Crystal & Symmetry & Method & Result \\
\hline
Sr2AuGa4Al3 & P-4m2, #115 & r2SCAN & magnitude of CQ(Au) 108 MHz; Au NQR frequency ν_NQR (highest line) 54.1 MHz \\
LaOs4B4 & P4_2/n, #86 & r2SCAN & magnitude of CQ(Os) 338 MHz; Os NQR frequency ν_NQR (highest line) 189 MHz; asymmetry parameter η of the B EFG tensor 0.50 \\
NiAuSe2 & R-3m & r2SCAN & magnitude of CQ(Au) 522 MHz; Au NQR frequency ν_NQR (highest line) 261 MHz \\
Ca2IrCuGa & Imm2 & r2SCAN & magnitude of CQ(Ir) 452 MHz; Ir NQR frequency ν_NQR (highest line) 246 MHz \\
BaAuIn4 & Cmcm, #63 & r2SCAN & magnitude of CQ(Au) 24.5 MHz; Au NQR frequency ν_NQR (highest line) 13.6 MHz \\
MnPt5Ge & P4/mmm, #123 & r2SCAN & magnitude of CQ(Ge) 3.10 MHz; Ge NQR frequency ν_NQR (highest line) 0.516 MHz \\
CsAuAsS3 & C2/m, #12 & r²SCAN+rVV10 & magnitude of CQ(Au) 713 MHz; Au NQR frequency ν_NQR (highest line) 357 MHz; asymmetry parameter η of the As EFG tensor 0.18 \\
Sr5Mg2Zn & Pbam, #55 & r2SCAN & magnitude of CQ(Zn) 9.09 MHz; Zn NQR frequency ν_NQR (highest line) 2.66 MHz \\
Ba2Sr5Zn & Pbam, #55 & r2SCAN & magnitude of CQ(Zn) 3.91 MHz; Zn NQR frequency ν_NQR (highest line) 1.10 MHz \\
Ca2BiIrO6 & R-3, #148 & r2SCAN & magnitude of CQ(Bi) 6.77 MHz; Bi NQR frequency ν_NQR (highest line) 1.13 MHz; iridium electric field gradient (Vzz) -30.6 ×10²¹ V/m²; asymmetry parameter η of the Ir EFG tensor 0.00; magnitude of CQ(Ir) 604 MHz; Ir NQR frequency ν_NQR (highest line) 302 MHz \\
CsAcHgS3 & P2_1/m, #11 & r²SCAN+rVV10 & magnitude of CQ(Hg) 153 MHz; Hg NQR frequency ν_NQR (highest line) 80.0 MHz \\
LiHgO & C2/m, #12 & r²SCAN+rVV10 & magnitude of CQ(Hg) 621 MHz; Hg NQR frequency ν_NQR (highest line) 311 MHz \\
Sc8Cu2Au & C2/m & r2SCAN & magnitude of CQ(Au) 132 MHz; Au NQR frequency ν_NQR (highest line) 68.8 MHz \\
Sr2IrAl3 & P63/mmc & r2SCAN & magnitude of CQ(Ir) 255 MHz; Ir NQR frequency ν_NQR (highest line) 127 MHz \\
Ti4CuAu & P4/mmm & r2SCAN & magnitude of CQ(Au) 227 MHz; Au NQR frequency ν_NQR (highest line) 114 MHz \\
RuIrF6 & R-3 & r2SCAN & magnitude of CQ(Ir) 31.5 MHz; Ir NQR frequency ν_NQR (highest line) 15.8 MHz \\
CsHg2S2Br & Pmmn, #59 & r²SCAN+rVV10 & magnitude of CQ(Hg) 671 MHz; Hg NQR frequency ν_NQR (highest line) 339 MHz \\
HfIrAuZn & I-4m2 & r2SCAN & magnitude of CQ(Ir) 335 MHz; Ir NQR frequency ν_NQR (highest line) 168 MHz; gold electric field gradient (Vzz) 5.37 ×10²¹ V/m²; asymmetry parameter η of the Au EFG tensor 0.00; magnitude of CQ(Au) 71.0 MHz; Au NQR frequency ν_NQR (highest line) 35.5 MHz \\
SrIr2Zn & R-3m & r2SCAN & magnitude of CQ(Ir) 247 MHz; Ir NQR frequency ν_NQR (highest line) 123 MHz \\
ZrNb3S6 & P6_322, #182 & r2SCAN & magnitude of CQ(S) 3.30 MHz; S NQR frequency ν_NQR (highest line) 1.72 MHz \\
BaAu2SnSe4 & I222, #23 & r²SCAN+rVV10 & magnitude of CQ(Au) 531 MHz; Au NQR frequency ν_NQR (highest line) 266 MHz \\
CaIr2Si2 & I4/mmm, #139 & r2SCAN & magnitude of CQ(Ir) 88.3 MHz; Ir NQR frequency ν_NQR (highest line) 44.1 MHz \\
CuAu2Zn & I4/mmm & r2SCAN & magnitude of CQ(Au) 29.3 MHz; Au NQR frequency ν_NQR (highest line) 14.7 MHz \\
CaIrF6 & R-3, #148 & r2SCAN & magnitude of CQ(Ir) 908 MHz; Ir NQR frequency ν_NQR (highest line) 454 MHz \\